DFT (r2SCAN) gives Ni$_3$CoSc$_2$ [#166] a bulk modulus divided by modulus of rigidity of 2.66.

DFT (r2SCAN) gives 197Au Mössbauer spectroscopy of Ga$_3$AuLa [#63] a quadrupole splitting (QS) at the Au site of 0.29 mm/s, an EFG tensor eigenvalue V$_{zz}$ for Au of 2.58 ×10²¹ V/m² and an Au quadrupolar asymmetry parameter η$_Q$ of 0.66.

DFT (r2SCAN) predicts that Au$_3$IrSr$_2$Ge$_4$ [#115] has an Ir quadrupolar coupling magnitude of 78.4 MHz and a highest nuclear quadrupole resonance frequency of iridium of 39.2 MHz.

DFT (r2SCAN) predicts that Mn$_3$Nb$_2$Zr [#123] has a T$_C$ of 1380 K, a T$_{MFA}$ of 1700 K, a paramagnetic Curie–Weiss temperature of 1660 K, a total magnon bandwidth W$_{mag}$ of 732 meV, a stiffness constant D in the magnon dispersion E = Dq² of 1530 meV Å² and a micromagnetic exchange stiffness of 29 pJ/m.

DFT (r2SCAN) predicts that La2PtZnIn [P21/m] has an EFG tensor eigenvalue V$_{zz}$ for Pt of 38.8 ×10²¹ V/m² and a Pt quadrupolar asymmetry parameter η$_Q$ of 0.61.

r2SCAN with HSE06 band edges predicts that O$_{i}$ in B1 BaO (remark: further charges may be stable) has an E$_{CBM}$ - E(0/2−) of 1.27 eV.

DFT (r2SCAN) gives Sn$_2$Ir$_2$Ca$_2$B [#12] an Ir quadrupolar coupling magnitude of 113 MHz and a highest nuclear quadrupole resonance frequency of iridium of 57.1 MHz.

DFT (r2SCAN) gives SrBa$_3$Si$_8$O$_8$N$_8$ [#1] (remark: signs depend on the cell's orientation) a Pockels coefficient r$_{11}$ of 0.19 pm/V.

DFT (r2SCAN) predicts that 197Au Mössbauer spectroscopy of GaAu$_4$Cu$_2$ [#139] has a quadrupole splitting (QS) at the Au site of 1.65 mm/s, an EFG tensor eigenvalue V$_{zz}$ for Au of 14.2 ×10²¹ V/m² and an Au quadrupolar asymmetry parameter η$_Q$ of 0.76.

DFT (r2SCAN) gives KAg2IrF8 [P2/m] an EFG tensor eigenvalue V$_{zz}$ for Ir of -32.0 ×10²¹ V/m², an Ir quadrupolar asymmetry parameter η$_Q$ of 0.11, an Ir quadrupolar coupling magnitude of 632 MHz and a highest nuclear quadrupole resonance frequency of iridium of 317 MHz.

r2SCAN+rVV10 gives RhBa$_4$P [#12] an E$_f$ of -0.6 eV atom⁻¹.

r2SCAN with spin–orbit coupling predicts that SnCrF$_4$ [#15] has a Cr orbital magnetic moment (spin quantization axis along [1 0 0.53]) of -0.029 μB.

r2SCAN+U gives VCrY$_2$O$_8$ [#22] an rms displacement u$_{rms}$ of Y along [100] at T = 298 K of 0.062 Å, a r.m.s. amplitude of vibration of yttrium parallel to the b axis at 298 K of 0.072 Å, a u$_{rms}$ of Y along c at 298 K of 0.071 Å, an rms displacement u$_{rms}$ of Cr along [100] at T = 298 K of 0.058 Å, a r.m.s. amplitude of vibration of chromium parallel to the b axis at 298 K of 0.070 Å and a u$_{rms}$ of Cr along c at 298 K of 0.072 Å.

DFT (r2SCAN) predicts that Al$_8$AuRh$_2$ [#12] has an EFG tensor eigenvalue V$_{zz}$ for Au of 11.4 ×10²¹ V/m², an Au quadrupolar asymmetry parameter η$_Q$ of 0.13, an Au quadrupolar coupling magnitude of 151 MHz and a highest nuclear quadrupole resonance frequency of gold of 75.8 MHz.

DFT (r2SCAN) predicts that ReY$_2$Ba$_3$O$_9$ [#164] has a T$_C$ of 69 K, a T$_{MFA}$ of 127 K, a paramagnetic Curie–Weiss temperature of 127 K and a total magnon bandwidth W$_{mag}$ of 106 meV.

DFT (r2SCAN) predicts that 197Au Mössbauer spectroscopy of Ga$_2$AuIrCa [#129] has a quadrupole splitting (QS) at the Au site of 1.36 mm/s, an EFG tensor eigenvalue V$_{zz}$ for Au of 12.8 ×10²¹ V/m² and an Au quadrupolar asymmetry parameter η$_Q$ of 0.00.

DFT (r2SCAN) predicts that FeTi$_6$S$_2$ [#189] has a mean spins by Hirshfeld partitioning (Fe) of 0.94 μB.

DFT (r2SCAN) predicts that Sc5Zn4In [P4/mmm] has a speed of the fastest magnons of 25 km s⁻¹.

r2SCAN+rVV10 gives CeHBrCl [#186] an occupied Br 4p band centre relative to the VBM of -3.64 eV, a number of electrons in occupied 3p states per Cl atom of 5.3 and an occupied Cl 3p band centre relative to the VBM of -4.41 eV.

DFT (r2SCAN) gives 197Au Mössbauer spectroscopy of AuNi$_2$CoN [#123] a quadrupole splitting (QS) at the Au site of -0.53 mm/s, an EFG tensor eigenvalue V$_{zz}$ for Au of -5.00 ×10²¹ V/m² and an Au quadrupolar asymmetry parameter η$_Q$ of 0.00.

DFT (r2SCAN) gives Pt$_2$Mg$_4$Sr [#136] an EFG tensor eigenvalue V$_{zz}$ for Pt of 14.7 ×10²¹ V/m² and a Pt quadrupolar asymmetry parameter η$_Q$ of 0.89.

DFT (r2SCAN) gives BaPt2Zn9 [I41/amd] an EFG tensor eigenvalue V$_{zz}$ for Pt of 17.1 ×10²¹ V/m² and a Pt quadrupolar asymmetry parameter η$_Q$ of 0.29.

DFT (r2SCAN) predicts that BaAuSn2Ge [I4mm] has an EFG tensor eigenvalue V$_{zz}$ for Au of -5.70 ×10²¹ V/m² and an Au quadrupolar asymmetry parameter η$_Q$ of 0.00.

DFT (r2SCAN) gives amorphous Fe$_{79}$Si$_9$B$_{12}$ (at.%) (remark: a learned potential made the glass) a Young's modulus of elasticity of 139.065 GPa.